First-principles data

O⁺ fragment ion production via e⁻ + VO$_{2}$Cl → VOCl + O⁺ + 2e⁻ in the gas phase was studied in CCSD(T)//ωB97X-D3(BJ) (remark: not checked against measurements; some of this molecule's thresholds have a large triples correction), where its thermochemical threshold at 0 K equals 19.32 eV.
the gas-phase dissociative electron attachment e⁻ + Si(OMe)2(OiPr) → Si(OMe)2 + OiPr⁻ was studied in r2SCAN-D4//ωB97X-D3(BJ) (remark: not checked against measurements), where its thermochemical threshold at 0 K equals 1.31 eV.
the gas-phase dissociative electron attachment e⁻ + GeMe2(NH2)2 → GeMe(NH2)2 + CH3⁻ was studied in ωB97M-V//ωB97X-D3(BJ) (remark: not checked against measurements), where its thermochemical threshold at 0 K equals 3.28 eV.
the gas-phase dissociative ionization e⁻ + CH2FCH2 → CH2FCH + H⁺ + 2 e⁻ (parent molecule: 2-fluoroethyl radical) was studied in B2GP-PLYP-D3(BJ)//ωB97X-D3(BJ) (remark: not checked against measurements; a ground state's spin is unsure), where its thermochemical threshold at 0 K equals 18.17 eV.
Within PBE0-D3(BJ)//ωB97X-D3(BJ), the gas-phase dissociative ionization e⁻ + AlMe2(NH3) → AlMe(NH3)⁺ + CH3 + 2 e⁻ (remark: not checked against measurements) is found to have a thermochemical threshold at 0 K of 8.51 eV.
the gas-phase dissociative ionization e⁻ + CoCp(CO)(NH3) → Co(CO)(NH3) + Cp⁺ + 2 e⁻ was studied in B2GP-PLYP-D3(BJ)//ωB97X-D3(BJ) (remark: not checked against measurements; the double hybrid and the other functionals disagree; a ground state's spin is unsure; spin-contaminated), where its thermochemical threshold at 0 K equals 10.14 eV.
Within PBE0-D3(BJ)//ωB97X-D3(BJ), the Cl-loss channel forming ScCl$_{2}$(OH$_{2}$)⁻ in DEA to gaseous ScCl$_{3}$(OH$_{2}$) (remark: not checked against measurements) is found to have a thermochemical threshold at 0 K of 4.22 eV.
Within B2GP-PLYP-D3(BJ)//ωB97X-D3(BJ), e + OsF$_{2}$ → F + OsF+ + 2e (dissociative ionization, gas phase) (remark: not checked against measurements) is found to have a thermochemical threshold at 0 K of 14.07 eV.